- AlSc3O6 (R3): r2SCAN meta-GGA bulk elastic modulus 198 GPa
- Ac5KSe8 (I-4): r2SCAN+rVV10 volume 29.6 Å3/atom
- CuSc2Si2 (P4/mbm): r2SCAN meta-GGA density 4.21 g cm⁻³, decomposition energy (negative if stable) 74 meV/atom, cohesive energy E_c 4.95 eV/atom, density of states at the Fermi energy 0.52 per eV per atom
- ZnIrSr2 (R3m): rev-vdW-DF2 volume 31.8 Å3/atom
- Hg3MgS4 (I-42m): r2SCAN+rVV10 magnetization M 0.00 μ_B/atom
- Ta6W (R-3), (11-20) surface: DFT (PBEsol) surface energy per unit area 2.91 J/m²
- Zr2Mg (0001) surface (R-3m): r2SCAN meta-GGA (remark: on the Zr side of (0001), next to Zr) energy of dissociatively adsorbed H2 with adjacent fragments, using the r²SCAN functional -2.19 eV
- Nb4PdCo2Se12 (C2/m): r2SCAN+rVV10 elongation of the crystal's equilibrium form 1.46, flatness of the Wulff polyhedron 3.17, dominant facet family's share of the equilibrium crystal shape (ECS) area 58 %, ⟨γ⟩_Wulff 0.39 J/m², formation energy E_f of 5 nm NPs -0.702 eV/atom, sphericity of the Wulff shape 0.68
- L12 AlZr3: r2SCAN meta-GGA lowest antisite pair formation energy 1.53 eV
- Ti3Hf2C4 (C2/m), neutral missing C atom, C-rich: r2SCAN meta-GGA formation energy 2.03 eV
- InNb5C2 (013) surface (Immm): r2SCAN meta-GGA vacuum work function 3.77 eV
- CdAg2SiTe4 (001) surface (I-42m): r2SCAN+rVV10 ionization energy 5.14 eV
- FeRhAs4 (P2/m): r2SCAN meta-GGA bulk elastic modulus 135 GPa
- MoF3 (R-3c): r2SCAN meta-GGA magnetization M 0.00 μ_B/atom
- Ir5Cr (C2/m): r2SCAN meta-GGA density 20.06 g cm⁻³, decomposition energy (negative if stable) 52 meV/atom, cohesive energy E_c 6.64 eV/atom, density of states at the Fermi energy 0.78 per eV per atom
- Tc2VZr (Fm-3m): r2SCAN meta-GGA shear modulus μ 86 GPa, Young's modulus 227 GPa
- Cu4La5As4O4Cl2 (I4/mmm): r2SCAN meta-GGA magnetization M 0.00 μ_B/atom
- α-Mg2GeO4: a search for surface states (r2SCAN) calculated extension of empty surface states into the gap from the conduction band edge 0.07 eV, calculated intrusion of filled surface bands into the bulk gap 0.10 eV, calculated combined extension of occupied and unoccupied surface states into the gap 0.17 eV
- Sn2AuPd (01-11) surface (P-3m1): RPBE vacuum work function 4.29 eV
- Sn2Pb2La5 (Cmce): r2SCAN+rVV10 (remark: the magnetic order is undecided) magnetization M 0.08 μ_B/atom
- Al2Cu2Te3Se (101) surface (C2): RPBE ΔE_C (RPBE) 3.95 eV
- Ni3Pr2P4 (103) surface (P-4m2), no spin: r2SCAN meta-GGA surface energy per unit area 1.07 J/m²
- Ni7Co5 (010) surface (Cmmm): r2SCAN meta-GGA vacuum work function 4.56 eV
- Nd2SiS (Cmcm): r2SCAN+rVV10 ΔH_f -1.59 eV/atom
- Al2Au2Na (P4/nmm): r2SCAN meta-GGA magnetization M 0.00 μ_B/atom
- Pd4CaSb2 (P42/mnm): r2SCAN meta-GGA shear modulus μ 31 GPa, Young's modulus 86 GPa
- FeSbSe (P21/c): r2SCAN+rVV10 volume 17.8 Å3/atom
- BiPd3O6 (Cmmm): r2SCAN meta-GGA magnetization M 0.00 μ_B/atom
- Sn16PtCa7O32 (P1): r2SCAN meta-GGA bulk elastic modulus 77 GPa
- Ti2ZrPb3O9 (Pmm2): r2SCAN meta-GGA ΔH_f -2.60 eV/atom
- Ga2InTe3 (C2/m), gap: HSE06, wavelength: 589, thickness: 500: r2SCAN with independent particles and HSE06's gap, where absorption reaches 1 per μm absorption onset (α = 1 μm⁻¹) 1.77 eV
- CdZnGe2As4 (I-4), (101) surface: r2SCAN meta-GGA surface energy per unit area 0.63 J/m²